one-shot HSE06 on r²SCAN+rVV10 orbitals and geometries run on freestanding HfO2 membrane with (011) faces and 5 cation layers, derived from the antipolar orthorhombic Pbca polymorph, bare slab, Miller indices for a 10.0 × 5.2 × 5.0 Å cell (remark: this method missed its lab check; it may have no barrier to the lower form; only metastable; the k-mesh can miss a band edge) finished: ionization energy from the bulk VBM averaged over both surfaces = 7.75 eV
one-shot HSE06 on r²SCAN+rVV10 orbitals and geometries run on t-ZrO2 (101) slab in vacuum (P42/nmc, 8 cation layers), indexed in a 3.6 × 3.6 × 5.2 Å basis, double-sided H2O adsorption, 4 per side per 45 Å² cell (remark: not checked against measurements; sensitive to the arrangement of H; the k-mesh can miss a band edge) finished: mean ionization potential (IP) of the top and bottom surfaces = 6.62 eV, mean electron affinity of the two faces = 0.94 eV, calculated energy band gap (counting any surface states) = 5.68 eV
HSE06 on r²SCAN+rVV10 geometries run on slab model of the monoclinic Hf0.5Zr0.5O2 (100) surface (P21/c, free-standing, 6 cation layers), alternating planes of hafnium and zirconium, 2 by 1 cell, pristine surfaces (remark: this method missed its lab check; the k-mesh can miss a band edge) finished: ionization energy from the bulk VBM averaged over both surfaces = 8.57 eV
HSE06 on r²SCAN+rVV10 geometries run on unsupported (110) slab of rutile TiO2 (space group P42/mnm) containing 4 cation layers, 2×1 cell, with 1 × (O replaced by 2 F) on each face per 38 Å² cell (remark: not checked against measurements; the k-mesh can miss a band edge) finished: mean ionization potential (IP) of the top and bottom surfaces = 9.10 eV, mean electron affinity of the two faces = 5.44 eV, calculated energy band gap (counting any surface states) = 3.66 eV